DFT results

Q: What does r²SCAN give for glassy Ta-Cu (38 at.% Cu, balance Ta) (remark: a learned potential made the glass; some cells are partly ordered)?
A: The isochoric specific heat capacity from harmonic phonons at 500 K is 0.180 J/g·K and the isochoric specific heat capacity from harmonic phonons at 600 K is 0.181 J/g·K.

Task: estimate the r²SCAN+rVV10 result for Te-Ge-Sb-Se glass (23 at.% Ge, 18 at.% Sb and 11 at.% Se, balance Te) (remark: a learned potential made the glass).
Answer: isochoric specific heat capacity from harmonic phonons at 100 K 0.184 J/g·K, isochoric specific heat capacity from harmonic phonons at 150 K 0.206 J/g·K, isochoric specific heat capacity from harmonic phonons at 200 K 0.216 J/g·K, isochoric specific heat capacity from harmonic phonons at 250 K 0.220 J/g·K, isochoric specific heat capacity from harmonic phonons at 300 K 0.223 J/g·K and isochoric specific heat capacity from harmonic phonons at 400 K 0.226 J/g·K

Task: estimate the r²SCAN+rVV10 result for hafnium lutetium oxide glass (Lu/(Hf+Lu) = 0.5) (remark: a learned potential made the glass).
Answer: isochoric specific heat capacity from harmonic phonons at 100 K 0.119 J/g·K, isochoric specific heat capacity from harmonic phonons at 150 K 0.171 J/g·K, isochoric specific heat capacity from harmonic phonons at 200 K 0.211 J/g·K, isochoric specific heat capacity from harmonic phonons at 250 K 0.241 J/g·K, isochoric specific heat capacity from harmonic phonons at 300 K 0.262 J/g·K and isochoric specific heat capacity from harmonic phonons at 400 K 0.289 J/g·K

Task: estimate the r²SCAN+rVV10 result for amorphous As39Ge30Te31 (remark: a learned potential made the glass).
Answer: isochoric specific heat capacity from harmonic phonons at 100 K 0.197 J/g·K, isochoric specific heat capacity from harmonic phonons at 150 K 0.233 J/g·K, isochoric specific heat capacity from harmonic phonons at 200 K 0.250 J/g·K, isochoric specific heat capacity from harmonic phonons at 250 K 0.258 J/g·K, isochoric specific heat capacity from harmonic phonons at 300 K 0.263 J/g·K and isochoric specific heat capacity from harmonic phonons at 400 K 0.268 J/g·K

Task: estimate the r²SCAN+rVV10 result for silicon aluminum titanium oxide glass (Al/(Si+Al+Ti) = 0.25, Ti/(Si+Al+Ti) = 0.25) (remark: a learned potential made the glass).
Answer: isochoric specific heat capacity from harmonic phonons at 500 K 0.929 J/g·K and isochoric specific heat capacity from harmonic phonons at 600 K 0.982 J/g·K

Q: What does r²SCAN give for glassy AlY (atomic ratio Al:Y = 90:10) (remark: a learned potential made the glass; some cells are partly ordered)?
A: The isochoric specific heat capacity from harmonic phonons at 500 K is 0.725 J/g·K and the isochoric specific heat capacity from harmonic phonons at 600 K is 0.733 J/g·K.

Q: What does r²SCAN give for TiSi glass (atomic ratio Ti:Si = 60:40) (remark: a learned potential made the glass)?
A: The isochoric specific heat capacity from harmonic phonons at 100 K is 0.259 J/g·K, the isochoric specific heat capacity from harmonic phonons at 150 K is 0.390 J/g·K, the isochoric specific heat capacity from harmonic phonons at 200 K is 0.469 J/g·K, the isochoric specific heat capacity from harmonic phonons at 250 K is 0.516 J/g·K, the isochoric specific heat capacity from harmonic phonons at 300 K is 0.545 J/g·K and the isochoric specific heat capacity from harmonic phonons at 400 K is 0.577 J/g·K.

Task: estimate the r²SCAN+rVV10 result for tin aluminum oxide glass (Al/(Sn+Al) = 0.38) (remark: a learned potential made the glass).
Answer: isochoric specific heat capacity from harmonic phonons at 500 K 0.541 J/g·K and isochoric specific heat capacity from harmonic phonons at 600 K 0.563 J/g·K

Q: What does r²SCAN+rVV10 give for aluminum zirconium oxide glass (Al0.84Zr0.16O1.58) (remark: a learned potential made the glass)?
A: The isochoric specific heat capacity from harmonic phonons at 100 K is 0.201 J/g·K, the isochoric specific heat capacity from harmonic phonons at 150 K is 0.354 J/g·K, the isochoric specific heat capacity from harmonic phonons at 200 K is 0.488 J/g·K, the isochoric specific heat capacity from harmonic phonons at 250 K is 0.597 J/g·K, the isochoric specific heat capacity from harmonic phonons at 300 K is 0.683 J/g·K and the isochoric specific heat capacity from harmonic phonons at 400 K is 0.799 J/g·K.

Task: estimate the r²SCAN+rVV10 result for ITO glass (In:Sn = 67:33) (remark: a learned potential made the glass).
Answer: isochoric specific heat capacity from harmonic phonons at 500 K 0.421 J/g·K and isochoric specific heat capacity from harmonic phonons at 600 K 0.434 J/g·K

Task: estimate the r²SCAN+rVV10 result for amorphous Al36Ge30Zr19La15 oxide (remark: a learned potential made the glass).
Answer: isochoric specific heat capacity from harmonic phonons at 100 K 0.193 J/g·K, isochoric specific heat capacity from harmonic phonons at 150 K 0.299 J/g·K, isochoric specific heat capacity from harmonic phonons at 200 K 0.383 J/g·K, isochoric specific heat capacity from harmonic phonons at 250 K 0.449 J/g·K, isochoric specific heat capacity from harmonic phonons at 300 K 0.500 J/g·K and isochoric specific heat capacity from harmonic phonons at 400 K 0.567 J/g·K

Task: estimate the r²SCAN result for glassy Fe-Co-B (38 at.% Co and 16 at.% B, balance Fe) (remark: a learned potential made the glass).
Answer: isochoric specific heat capacity from harmonic phonons at 500 K 0.474 J/g·K and isochoric specific heat capacity from harmonic phonons at 600 K 0.482 J/g·K